Computed values

Calculations on GaIr2Sc (Fm-3m) with MS2 yield a mean atomic volume of 15 Å^3/atom. Calculations on HfMo5 (Cmmm) (on the lattice of VMo5) with r²SCAN+rVV10 yield a density of states N(E) averaged over approximately EF ± 0.2 eV of 0.417 states/eV per atom. With DFT-PBEsol, we obtain for InAsS2 (R-3m) a density of states N(E) averaged over approximately EF ± 0.2 eV of 0.189 states/eV per atom and an average Fermi velocity of 8.011 10⁵ m/s. With DFT-PBEsol, we obtain for Hg3S2Sn2Te3 (R3m) a ΔHf of -0.2 eV per atom. With DFT (r2SCAN), we obtain for MgCu2SnTe4 (I-42m) a mean atomic volume of 30 Å^3/atom. Calculations on carbonyl sulfide (COS) (R3m) (at 4.5 GPa) with r²SCAN+D3(BJ) yield a calculated band gap Eg of 4.5 eV. Calculations on As2BaZr (P63/mmc) (+0.5% biaxial strain in the (10-10) plane) with PET-MAD-S 1.6 (machine-learned potential) yield a mean atomic volume of 27 Å^3/atom. With PET-OMAD-S (machine-learned potential), we obtain for Hf3NiO (Cmcm) a modulus of rigidity (Hill average) of 75.23 GPa, an aggregate Young's modulus Y (VRH) of 195.2 GPa, a ν (Hill average) of 0.297, a longitudinal wave velocity of the polycrystalline aggregate of 4.413 km/s, an aggregate shear-wave velocity VS of 2.371 km/s and a ΘD (elastic) of 318.6 K. Calculations on Hf6CdBi2 (P-62m) with HSEsol yield a calculated band gap Eg of 0.0 eV. Calculations on half-Heusler HfPbPt with hybrid DFT (HSE06) yield a calculated band gap Eg of 1.1 eV. With PET-OMat-S (machine-learned potential), we obtain for Ag2LaSn2 (I4/mmm) a modulus of rigidity (Hill average) of 20.16 GPa, an aggregate Young's modulus Y (VRH) of 54.73 GPa, a single-crystal elastic constant C11 of 90.86 GPa, a single-crystal elastic constant C12 of 45.16 GPa, a single-crystal elastic constant C13 of 52.73 GPa and a single-crystal elastic constant C33 of 95.10 GPa. With HSE06+D3, we obtain for C7H6N2 (P21) (at 1 GPa) a largest N–ligand distance in the first coordination shell of 1.344 Å and a volume strain εV of -6.629 %.